Calculated properties

| Formula | Space group | System | Functional | Remark | Result | experiment |
|---|---|---|---|---|---|---|
| NiCoGeSi | Pmm2, orthorhombic | (110) surface plane, 8.9 Å film | DFT (PBEsol) | - | mean density of states in a window of roughly ±0.2 eV centred on E_F 0.660 states/eV per atom | - |
| GaAgMg2S4 | I-42m, tetragonal | - | SevenNet-0 (machine-learned potential) | - | polycrystalline shear modulus in the Voigt-Reuss-Hill approximation 18.29 GPa; E_VRH 49.31 GPa; stiffness matrix element C11 68.99 GPa; stiffness matrix element C12 46.22 GPa; stiffness matrix element C13 46.75 GPa; stiffness matrix element C33 68.07 GPa | - |
| HgZn3Se2Te2 | Amm2, orthorhombic | - | B1WC | - | cell volume per atom 26.5 A^3/atom | - |
| TaHfSSe3 | P3m1, trigonal | neutral interstitial Ta (Ta_i), 24-atom cell, from the pure elements | r2SCAN meta-GGA | doubtful: it includes the strain energy of another functional's geometry | formation energy E_f 0.47 eV | - |
| Co5B2Si | Fmmm, orthorhombic | neutral antisite B on the Si sublattice (B_Si), 32-atom cell | r2SCAN meta-GGA | - | mean radial displacement of the defect's first coordination shell (positive outward) -0.071 Å; max. displacement of host atoms 0.128 Å | - |
| Hf2ZrS | Cmcm, orthorhombic | - | DFT (PBEsol) | - | bulk elastic modulus 137 GPa | - |
| Ga7AlGe4O20 | P2, monoclinic | - | DFT (PBEsol) | - | photon energy at which the absorption coefficient reaches 10 μm⁻¹ 4.451 eV; R(589 nm) 10.18 %; 589 nm refractive index 1.937; imaginary refractive index (589 nm) 0.000; 193 nm refractive index 2.070; imaginary refractive index (193 nm) 0.509 | - |
| Ti2Pd | Fmmm | - | optB88-vdW | - | mean density of states in a window of roughly ±0.4 eV centred on E_F 0.790 states/eV per atom | - |
| Rb2LiCrI6 | - | (10-10) film, about 14 Å thick (on the ordered crystal's own axes), with Br for the outermost I | HSE03 | - | ionisation energy 5.66 eV | - |
| Al3CuP2Se2 | P-4m2, tetragonal | - | RS-DDH | - | computed maximum gap around the Fermi energy 2.011 eV; computed E_LUMO − E_HOMO 2.011 eV | - |
| AlIn2P3 | P3m1, trigonal | Mg on the In site (Mg_In) (site 3 of 4), 1 in 16 | DFT (PBEsol) | doubtful: the moment doesn't fit the electron count, so bands are partly filled on this k-mesh | M_tot per cell 0.547 μB; maximum local spin moment 0.052 μB | - |
| Ga4Ta2Sc | - | slab cut parallel to the (101) plane, about 13 Å thick (on the ordered crystal's own axes), with In for the outermost Ga | r2SCAN meta-GGA | - | mean density of states in a window of roughly ±0.2 eV centred on E_F 0.583 states/eV per atom | - |
| DyAlO3 | Pnma | - | r2SCAN meta-GGA | - | maximum local spin moment 4.850 μB | ordered moment 8.2 μB (for Dy, 1.5 K) |
| In5CsS8 | C2/m, monoclinic | neutral S vacancy (V_S) (site 3 of 4), 42-atom cell | sX-LDA | - | computed maximum gap around the Fermi energy 1.188 eV; computed E_LUMO − E_HOMO 1.188 eV | - |
| Lu2S2Te | Immm | - | DFT-LDA | - | m_h* (harmonic average over directions) 0.299 m0 | - |
| MgHg4Se3STe | C2221 | - | SevenNet-0+D3(BJ) (machine-learned potential) | - | formation energy from the elements -0.39 eV atom⁻¹ | - |